First-principles data

compound, space group, case, method, remark, magnetic moment [μB/atom]
CoNiGe, Pmc21, "(100) facet, film thickness 9.4 Å", DFT (r2SCAN), -, 0.51
Mn3Fe5, Pmm2, -, DFT (PBEsol), doubtful, 0.01
UAl3, Pm-3m, "(111) facet, film thickness 9.7 Å", LDA (VWN), not the ground state, 0.49
NpFe2Si2, I4/mmm, "(100) surface, 7.8 Å film", DFT (r2SCAN), doubtful: the cell isn't fully relaxed, 1.50
Pd7Ni5, C2/m, -, DFT (r2SCAN), -, 0.57
double perovskite Ba2HoNbO6, -, "(110) facet, film thickness 11.9 Å", hybrid DFT (HSE06), -, 0.40
MnFe2Pt8, C2/m, "(001) facet, film thickness 11.8 Å", DFT (r2SCAN), -, 1.22
Mn3Ga2Al2, C2/m, -, DFT (LDA), -, 1.09
Hf2FeCoNi5, P-1, -, DFT (r2SCAN), -, 0.53
MnCoSn4, -, "(100) slab, ~10 Å thick, outermost Sn replaced by Al", hybrid DFT (HSE06), -, 0.84
CoNi2Cu, I4/mmm, "(100) surface, 5.2 Å film", WC, -, 0.79
VGe2O6, C2/c, "(001) facet, film thickness 10.4 Å", DFT (r2SCAN), -, 0.11